Task: estimate the r²SCAN ΔSCF result for the N_O-V_O associate in monoclinic HfO2 (space group P21/c) (charge +3, on the O site with 3 Hf at 2.04 to 2.14 Å, atom: Hf with 5 O at 2.06 to 2.16 Å and 1 N at 2.15 Å, 2.2 Å from the defect) (remark: such values missed their lab check, which had only other elements; the frozen core may make Hf's shifts 10 to 20% too large).
Answer: Hf 4f core-level binding energy shift from the defect-free crystal 0.47 eV, initial-state Hf 4f binding-energy shift with respect to the pristine crystal 0.57 eV and ΔEB(Hf 4f) due to final-state effects (vs. the pristine host) -0.10 eV

Q: What does HSE06 ΔSCF give for a Hf atom (bonded to 7 O at 1.93 to 2.26 Å; 2.7 Å from the defect's centre; 1.3 Å into the orthorhombic Hf0.5Zr0.5O2 from the interface) at interstitial H (charge +1; 4.0 Å into the orthorhombic Hf0.5Zr0.5O2 from the interface) in a stack of orthorhombic Hf0.5Zr0.5O2(100) on amorphous SiO2 (remark: atoms' shifts narrowly missed their lab check; one small model of the interface; the alloy is an ordered stand-in; the frozen core made Hf's shifts 21% too large in test molecules)?
A: The Hf 4f core-level shift (CLS) referenced to the same atom in the defect-free cell is 0.26 eV.

Task: estimate the r²SCAN ΔSCF result for the H_i-H_i associate in HfSiO4 (space group I41/amd) (charge 0, atom: Hf with 8 O at 2.12 to 2.26 Å and 2 H at 2.22 Å, 2.2 Å from the defect) (remark: such values missed their lab check, which had only other elements; the frozen core may make Hf's shifts 10 to 20% too large).
Answer: Hf 4f core-level binding energy shift from the defect-free crystal 0.17 eV, initial-state Hf 4f binding-energy shift with respect to the pristine crystal 0.21 eV and ΔEB(Hf 4f) due to final-state effects (vs. the pristine host) -0.04 eV

Q: What does r²SCAN ΔSCF give for a Hf atom (bonded to 6 O at 1.99 to 2.21 Å; bonded to the added O; 3.1 Å into the monoclinic HfO2(010) from the electrode's outer plane) at interstitial O (1.7 Å into the monoclinic HfO2(010) from the electrode's outer plane) in a stack of monoclinic HfO2(010) between TiN(001) electrodes with 3.7 more O per nm² (remark: atoms' shifts narrowly missed their lab check; one small model of the interface; includes a wider rearrangement of the stack; a final state screened by an electron from the metal, up to 1 eV under the poorly screened one; the shift's zero is unsure by a few tenths of an eV; the frozen core made Hf's shifts 21% too large in test molecules)?
A: The Hf 4f binding energy shift referenced to the average in defect-free monoclinic HfO2(010) at 3–5.5 Å from the metal is -0.32 eV.